Computed values

cubic AuIn₂ (Fm-3m, No. 225) | DFT-LDA | DOS near EF (about ±0.2 eV): 0.342 states/eV per atom | mean carrier speed at the Fermi energy: 11.77 10⁵ m/s
Cu2NiSn (Ama2), (100) surface, 4.3 Å film | DFT (PBE) (remark: doubtful) | DOS near EF (about ±0.2 eV): 0.677 states/eV per atom
trigonal Rh₃Si₂ (P-3m1, No. 164), (0001) face, 5.0 Å thick film | optB88-vdW | DOS near EF (about ±0.2 eV): 0.579 states/eV per atom
hexagonal ScHf₅ (P-62m, No. 189), (10-10) face, 19.1 Å thick film | DFT (PBE) | DOS near EF (about ±0.2 eV): 0.760 states/eV per atom